DFT results

Within MACE-MPA-0 (machine-learned potential), an Au atom occupying a Pd lattice site (Au_Pd) in intermetallic V₇Pd (space group I4/mmm) (1 out of 4) is found to have a substitution energy of 0.44 eV.

Within vdW-DF2, the (100) surface plane of sodium lithium telluride (NaLiTe) (space group Pnma) (film thickness 11.4 Å) is found to have a CBM depth below vacuum of 3.85 eV.

A sheet of MnPt2Se6 was studied in HISS, where its CBM depth below vacuum equals 5.26 eV.

A neutral Sc-site vacancy (V_Sc) (site 1 of 2) in yttrium scandium nitride (YSc₇N₈) (space group Fm-3m) (32-atom supercell) was studied in BEEF-vdW (remark: doubtful), where its total spin moment per cell equals 0.425 Bohr magnetons and its maximum local spin moment equals 0.053 Bohr magnetons.

A Si atom occupying a Ga lattice site (Si_Ga) (site 4 of 4) in ordered GaP₀.₈₇₅As₀.₁₂₅ (space group Fmm2) (1 out of 24) was studied in PET-MAD-S 1.6 (machine-learned potential), where its substitution energy equals 0.70 eV.

The (0001) surface plane of intermetallic Co₂In₃ (space group P-3m1) (film thickness 10.5 Å) was studied in r2SCAN, where its D(E) averaged from about 0.2 eV below to about 0.2 eV above E_F equals 0.566 states/eV per atom, its electron spin polarization in an energy window around E_F equals -37.12 % and its maximum local spin moment equals 1.315 Bohr magnetons.

intermetallic NiAuSn₄ (space group P2₁/c) was studied in GAM, where its theoretical band gap equals 0.00 eV.

Within HSE06, the (110) surface plane of beryllium cadmium oxide (BeCd₂O₃) (space group Cmc2₁) (film thickness 15.0 Å) is found to have a theoretical band gap of 1.74 eV.

A 2D form of ordered HfS₁.₇₅Se₀.₂₅ (space group Cm) (thickness of 2 layers) was studied in rVV10, where its CBM depth below vacuum equals 5.24 eV.

Within r2SCAN, the (11-20) surface plane of Cr₄GeC₂As (space group P-6m2) (film thickness 7.3 Å) (remark: doubtful: it includes the strain energy of another functional's geometry) is found to have a surface energy σ of 1.75 J/m2.

Within r2SCAN, manganese iron silicide (MnFe₂Si) (space group Fm-3m) is found to have a D(E) averaged from about 0.4 eV below to about 0.4 eV above E_F of 0.729 states/eV per atom, an electron spin polarization in an energy window around E_F of 93.48 % and a maximum local spin moment of 2.840 Bohr magnetons.

The (0001) surface plane of intermetallic Pt₂In₃ (space group P-3m1) (film thickness 5.5 Å) was studied in PET-OMAD-S (machine-learned potential), where its surface energy σ equals 0.93 J/m2.